Simulation summary

According to HISS, Pt₃Ni₇ [Pmm2] has a magnetic moment of 0.71 μB/atom.
According to r2SCAN, a (110)-oriented MgNbZn₂ surface [P4/mmm] (4.1 Å film) (remark: doubtful) has a density of states within about 0.2 eV of the Fermi level of 0.598 states/eV per atom.
At the HSE06 level, a (010)-oriented MnZnF₄ surface [P2₁/c] (4.8 Å film) (remark: not the ground state) shows a mean distance to the nearest neighbour of 1.988 Å, a distance between the film's outermost nuclei of 4.427 Å and a shortest distance between two atoms of 1.943 Å.
According to r2SCAN, Na2CrO4 [I-42m] has a lattice constant a of 5.504 Å and a lattice constant c of 8.019 Å.